Calculated properties

- C on Ga's site near the interface of Al2O3 on GaN(0001), 5.9 Å into the GaN from interface 1, the Ga face, (0001), of GaN against Al2O3: hybrid DFT (HSE06) (remark: one site in one model; one charge is only metastable; this method missed its lab check) transition level above valence band of GaN (+1/0) 3.26 eV, transition level above valence band of GaN (0/-1) 3.53 eV
- a Ga vacancy near the interface of Al2SiO5 on GaN(0001), 3.5 Å into the GaN from interface 1, the Ga face, (0001), of GaN against Al2SiO5, at a site bonded to 4 N: HISS (remark: one site in one model; a metastable level in HSE06; the defect moves or rebonds away from this site; includes a wider rearrangement of the stack; not converged with the cell's size; the same calculation in HSE06 missed its lab check) transition level above valence band of GaN (+2/+1) 2.42 eV, transition level above valence band of GaN (+2/-1) 2.32 eV